## Zn4S2SeTe in Pmm2, -3% biaxial strain in the (010) plane, other dimensions held
HSE06@PBE results
theoretical direct band gap: 2.218 eV

## GeSiO4 in C2221, No. 20, -1% axial strain in the [001] direction
DFT (PBEsol) results
theoretical band gap: 4.33 eV